1. osmium-doped 2H-MoS₂ (P63/mmc) at a doping level of 7.7×10²⁰ atoms/cm³ (4.17% Mo-site substitution), bulk van der Waals crystal, ordered neutral dopants, lattice fixed at undoped-host r2SCAN+rVV10 values, mm2 (C2v) site, without spin-orbit coupling: TASK on r2SCAN+rVV10 geometries (remark: not checked against measurements) theoretical mean energy of the second-lowest impurity band in the gap relative to the VBM 1.22 eV, theoretical onset of the second-lowest impurity band in the band gap above the VBM 1.02 eV, theoretical upper edge of the second-lowest in-gap impurity band relative to the VBM 1.33 eV, band filling of the second-lowest impurity band inside the gap 0.0 %, Os weight of the second-lowest in-gap impurity band 24 %, share of the second-lowest impurity band in the gap residing on Os's neighboring atoms 11 %
2. Pmc21 MgZnO₂ doped with 1.3×10^21 cm^-3 Ge on Mg sites (6.25% substitution), ordered alloy, neutral dopants in a periodic supercell, undoped r2SCAN lattice parameters, without SOC: LAK on r2SCAN geometries (remark: not checked against measurements; the valence band edge is ill-defined) theoretical mean energy of the second-lowest impurity band in the gap relative to the VBM 1.50 eV, theoretical onset of the second-lowest impurity band in the band gap above the VBM 1.34 eV, theoretical upper edge of the second-lowest in-gap impurity band relative to the VBM 1.54 eV, band filling of the second-lowest impurity band inside the gap 100 %, Ge weight of the second-lowest in-gap impurity band 30 %, share of the second-lowest impurity band in the gap residing on Ge's neighboring atoms 53 %
3. 3C-SiC (F-43m) with Mg on 3.12% of the C sites (1.5×10²¹ cm⁻³), periodic array of neutral dopants, at the undoped r2SCAN lattice, site symmetry 3m, no spin-orbit coupling: HSE06 on r2SCAN geometries (remark: not checked against measurements; another form is close in energy, and other methods may prefer it) theoretical mean energy of the second-lowest impurity band in the gap relative to the VBM 1.73 eV, theoretical onset of the second-lowest impurity band in the band gap above the VBM 1.60 eV, theoretical upper edge of the second-lowest in-gap impurity band relative to the VBM 1.81 eV, band filling of the second-lowest impurity band inside the gap 100 %, Mg weight of the second-lowest in-gap impurity band 4 %, share of the second-lowest impurity band in the gap residing on Mg's neighboring atoms 40 %